Computed values

pristine AlN (10-10) facet, F atom (in BF2; bonded to B, and to Al of the surface) of reacted BF3 (split into BF2 (on Al and N) and F (on Al)), at a coverage of 1.08/nm²
functional: PBEsol ΔSCF on r²SCAN+rVV10 geometries
remark: not checked against measurements; other products may be lower
core-level F 1s binding-energy shift (relative to F bonded to B in gaseous BF3): -1.58 eV

clean anatase-TiO2(101) slab, F atom (in C4F6; bonded to C, and to Ti of the surface; F-C 1.32 Å, F-surface Ti 2.55 Å) of reacted hexafluorobutadiene (rearranged), at a coverage of 0.86/nm²
functional: HSE06 ΔSCF on r²SCAN+rVV10 geometries
remark: not checked against measurements; other products may be lower
core-level F 1s binding-energy shift (relative to F bonded to C in gaseous C4F6, F-C 1.35 Å): 0.66 eV

pristine GaAs (110) facet, F atom (bonded to As of the surface) of reacted XeF2 (split into Xe (with no bond to the surface), F (on Ga) and F (on As)), at a coverage of 0.74/nm²
functional: PBEsol ΔSCF on r²SCAN+rVV10 geometries
remark: not checked against measurements; other products may be lower
core-level F 1s binding-energy shift (relative to F bonded to Xe in gaseous XeF2): -2.16 eV

Ir(111) surface with a 1/4 ML (2×2) oxygen overlayer in fcc hollow sites, F atom (bonded to S; F-S 1.65 Å; one of 2 alike) of intact adsorbed SF4, at a coverage of 0.98/nm²
functional: PBEsol ΔSCF on r²SCAN+rVV10 geometries
remark: not checked against measurements; at best metastable, as a reacted form is lower
core-level F 1s binding-energy shift (relative to F bonded to S in gaseous SF4, F-S 1.66 Å, after adding the adsorbate-free surface's work function): -2.29 eV

clean m-HfO2(001), F atom (in F4Mo; bonded to Mo, and to 2 Hf of the surface) of reacted MoF6 (split into F4Mo (on Hf and O) and 2 × F (on Hf)), at a coverage of 0.95/nm²
functional: HSE06 ΔSCF on r²SCAN+rVV10 geometries
remark: not checked against measurements; the surface is metastable, as it has a lower form; other products may be lower
core-level F 1s binding-energy shift (relative to F bonded to Mo in gaseous MoF6): -1.66 eV

HZO [Pc, no. 7], Ti–F defect pair (TiHf–FO), polar orthorhombic phase, Hf and Zr in alternate (001) planes, charge +1, on the O site with 2 Hf at 2.04 to 2.13 Å and 1 Zr at 2.17 Å, atom: F with 1 Hf at 2.11 Å, 1 Zr at 2.27 Å, 1 Ti at 2.34 Å and 5 O at 2.45 to 2.71 Å, part of the defect
functional: PBEsol ΔSCF on r²SCAN geometries
remark: such values missed their lab check, which had only other elements
core-level F 1s binding-energy shift (relative to F on O's site at charge +1): -0.36 eV

pristine GaN (10-10) facet, F atom (in F3S; bonded to S; F-S 1.67 Å) of reacted SF6 (split into F3S (on N), F (on N) and 2 × F (on Ga)), at a coverage of 1.01/nm²
functional: PBEsol ΔSCF on r²SCAN+rVV10 geometries
remark: not checked against measurements; other products may be lower
core-level F 1s binding-energy shift (relative to F bonded to S in gaseous SF6): -4.97 eV

β-Si3N4(0001) (6.0 NH2/nm², 6.0 NH/nm²), F atom (bonded to Cl; accepting an H bond from N; one of 3 alike) of intact adsorbed ClF3, at a coverage of 0.67/nm²
functional: PBEsol ΔSCF on r²SCAN+rVV10 geometries
remark: not checked against measurements; at best metastable, as a reacted form is lower; less sure, as electrons probably drifted into a level that the hole pulls down
core-level F 1s binding-energy shift (relative to F bonded to Cl in gaseous ClF3, a mean over 3 such atoms): -5.10 eV

4H-silicon carbide [P63mc, no. 186], Ti–F defect pair (TiSi–FC), 4H polytype, charge +1, on the C site with 4 Si at 1.88 to 1.90 Å and the Si site with 4 C at 1.88 to 1.89 Å, atom: F with 2 Si at 1.85 Å and 1 Ti at 2.14 Å, part of the defect
functional: PBEsol ΔSCF on r²SCAN geometries
remark: such values missed their lab check, which had only other elements
core-level F 1s binding-energy shift (relative to F on C's site at charge +1): 0.40 eV

(-111)-oriented monoclinic ZrO2 after surface hydroxylation (4.5 × 10¹⁴ OH/cm² in bridging sites), F atom (bonded to C; one of 2 alike) of intact adsorbed CHF3, at a coverage of 0.75/nm²
functional: r²SCAN ΔSCF on r²SCAN+rVV10 geometries
remark: not checked against measurements
core-level F 1s binding-energy shift (relative to F bonded to C in gaseous CHF3): -0.87 eV
initial-state part of the F 1s shift (relative to F bonded to C in gaseous CHF3): 0.29 eV
final-state (screening) part of the F 1s shift (relative to F bonded to C in gaseous CHF3): -1.16 eV

0.25 ML O(hcp)/Ru(0001)-(2×2), F atom (bonded to C; one of 6 alike) of intact adsorbed hexafluoroacetylacetone (enol), at a coverage of 0.99/nm²
functional: RPBE ΔSCF on r²SCAN+rVV10 geometries
remark: not checked against measurements
core-level F 1s binding-energy shift (relative to F bonded to C in gaseous Hhfac, a mean over 6 such atoms, after adding the adsorbate-free surface's work function): -2.03 eV

adsorbate-free In2O3(111) in the bixbyite structure, F atom (bonded to 2 In of the surface) of reacted SiF4 (split into F3Si (on O) and F (on In)), at a coverage of 0.56/nm²
functional: r²SCAN ΔSCF on r²SCAN+rVV10 geometries
remark: not checked against measurements; other products may be lower
core-level F 1s binding-energy shift (relative to F bonded to Si in gaseous SiF4): -5.88 eV
initial-state part of the F 1s shift (relative to F bonded to Si in gaseous SiF4): -2.77 eV
final-state (screening) part of the F 1s shift (relative to F bonded to Si in gaseous SiF4): -3.11 eV

clean W(110) surface, F atom (bonded to 2 W of the surface; one of 2 alike) of reacted CF3 (split into CF (on W) and 2 × F (on W)), at a coverage of 0.88/nm²
functional: r²SCAN ΔSCF on r²SCAN+rVV10 geometries
remark: not checked against measurements; other products may be lower
core-level F 1s binding-energy shift (relative to F bonded to H in gaseous HF, after adding the adsorbate-free surface's work function): -4.94 eV
initial-state part of the F 1s shift (relative to F bonded to H in gaseous HF, after adding the adsorbate-free surface's work function): 0.69 eV
final-state (screening) part of the F 1s shift (relative to F bonded to H in gaseous HF, after adding the adsorbate-free surface's work function): -5.63 eV

hydroxylated (0001) surface of α-Al2O3 with a bridging OH density of 15.3 nm⁻², F atom (in F4P; bonded to P; F-P 1.59 Å; one of 2 alike) of reacted PF5 (split into F4HOP (with OH from the slab, with no bond to the surface) and F (on Al)), at a coverage of 0.73/nm²
functional: HSE06 ΔSCF on r²SCAN+rVV10 geometries
remark: not checked against measurements; other products may be lower
core-level F 1s binding-energy shift (relative to F bonded to P in gaseous PF5, a mean over 5 such atoms): -3.34 eV

adsorbate-free cubic-phase TaN(100) with structural distortion, F atom (bonded to W) of intact adsorbed WF6, at a coverage of 0.65/nm²
functional: RPBE ΔSCF on r²SCAN+rVV10 geometries
remark: not checked against measurements; the thin slab distorts; the surface is metastable, as it has a lower form; a lower magnetic state wasn't used; the slab is probably too thin, so it may be 0.4 eV off; a bond of the surface opens
core-level F 1s binding-energy shift (relative to F bonded to W in gaseous WF6, after adding the adsorbate-free surface's work function): -6.41 eV

hafnium silicate [I41/amd, no. 141], N–F defect pair (NO–FO), charge 0, atom: F with 1 Si at 1.72 Å and 2 Hf at 2.20 to 2.60 Å, part of the defect
functional: r²SCAN ΔSCF
remark: such values missed their lab check, which had only other elements
core-level F 1s binding-energy shift (relative to F on O's site at charge +1): -0.94 eV
initial-state part of the F 1s shift (relative to F on O's site at charge +1): -0.82 eV
final-state (screening) part of the F 1s shift (relative to F on O's site at charge +1): -0.12 eV

hydroxylated hexagonal La2O3(0001) with a surface OH concentration of 10.0 × 10¹⁴ cm⁻², F atom (bonded to 3 La of the surface) of reacted XeF2 (split into Xe (with no bond to the surface) and 2 × F (on La)), at a coverage of 0.83/nm²
functional: PBEsol ΔSCF on r²SCAN+rVV10 geometries
remark: not checked against measurements; one of several forms of this termination; the surface is metastable, as it has a lower form; other products may be lower; a little less sure, as it converged slowly
core-level F 1s binding-energy shift (relative to F bonded to Xe in gaseous XeF2): -4.01 eV

adsorbate-free Y2O3(111) in the bixbyite structure, F atom (in F5Mo; bonded to Mo; F-Mo 1.86 Å) of reacted MoF6 (split into F5Mo (on O and Y) and F (on Y)), at a coverage of 0.52/nm²
functional: HSE06 ΔSCF on r²SCAN+rVV10 geometries
remark: not checked against measurements; other products may be lower; less sure, as electrons probably drifted into a level that the hole pulls down
core-level F 1s binding-energy shift (relative to F bonded to Mo in gaseous MoF6): -3.37 eV

clean Cu(100) surface, F atom (bonded to 2 Cu of the surface) of adsorbed atomic F, at a coverage of 0.99/nm²
functional: PBEsol ΔSCF on r²SCAN+rVV10 geometries
remark: not checked against measurements
core-level F 1s binding-energy shift (relative to F bonded to H in gaseous HF, after adding the adsorbate-free surface's work function): -6.73 eV

fluorinated wurtzite ZnO(10-10) with 11.9 F per nm², F atom (in F5Mo; bonded to Mo, and to Zn of the surface; F-Mo 1.98 Å, F-surface Zn 2.13 Å) of reacted MoF6 (split into F5MoO (with O from the slab, on Zn) and F (on Zn)), at a coverage of 0.75/nm²
functional: r²SCAN ΔSCF on r²SCAN+rVV10 geometries
remark: not checked against measurements; the surface is metastable, as it has a lower form; other products may be lower
core-level F 1s binding-energy shift (relative to F bonded to Mo in gaseous MoF6): -1.21 eV
initial-state part of the F 1s shift (relative to F bonded to Mo in gaseous MoF6): -0.23 eV
final-state (screening) part of the F 1s shift (relative to F bonded to Mo in gaseous MoF6): -0.98 eV

bare Si0.5Ge0.5(100), with buckled dimers (p(2×2)), F atom (bonded to C; one of 6 alike) of intact adsorbed hexafluorobutadiene, coverage 0.82 per nm²
functional: PBEsol ΔSCF on r²SCAN+rVV10 geometries
remark: not checked against measurements; one random arrangement of the alloy
core-level F 1s binding-energy shift (relative to F bonded to C in gaseous C4F6, a mean over 6 such atoms): -3.16 eV

TiN(111) with a complete NH monolayer at the would-be N positions, F atom (in ClF, which has no bond to the surface; bonded to Cl) of reacted ClF3 (split into ClF2 (on Ti) and F (on Ti)), at a coverage of 1.08/nm²
functional: PBEsol ΔSCF on r²SCAN+rVV10 geometries
remark: not checked against measurements; an idealized termination; other products may be lower; a charge-transfer final state, so the main line may lie higher
core-level F 1s binding-energy shift (relative to F bonded to Cl in gaseous ClF3, a mean over 3 such atoms, after adding the adsorbate-free surface's work function): -6.70 eV

ZrSiO4 [I41/amd], F on O's site next to a vacancy of Zr, charge -1, atom: F with 1 Si at 1.62 Å and 1 Zr at 2.45 Å, part of the defect
functional: HSE06 ΔSCF on r²SCAN geometries
remark: such values missed their lab check, which had only other elements
core-level F 1s binding-energy shift (relative to F on O's site at charge +1): -1.71 eV

bare Ge(100), with buckled dimers (p(2×2)), F atom (bonded to Ge of the surface; one of 3 alike) of reacted ClF3 (split into Cl (on Ge) and 3 × F (on Ge)), coverage 0.78 per nm²
functional: PBEsol ΔSCF on r²SCAN+rVV10 geometries
remark: not checked against measurements; other products may be lower
core-level F 1s binding-energy shift (relative to F bonded to Cl in gaseous ClF3, a mean over 3 such atoms): -4.39 eV

clean β-Ga2O3(010) slab, F atom (bonded to Ga of the surface) of reacted MoF6 (split into F4Mo (on Ga and O) and 2 × F (on Ga)), at a coverage of 0.73/nm²
functional: PBEsol ΔSCF on r²SCAN+rVV10 geometries
remark: not checked against measurements; the surface is metastable, as it has a lower form; other products may be lower
core-level F 1s binding-energy shift (relative to F bonded to Mo in gaseous MoF6): -3.57 eV